{"formula": "ZnMgO₂", "sg": "R-3m", "case": "[11-20] axis strained by +3%, remaining dimensions unchanged", "xc": "PET-OMat-S (machine-learned potential)", "E_strained − E_unstrained [meV/atom]": 7.370, "uniaxial tensile stress (negative in compression) [GPa]": 7.783}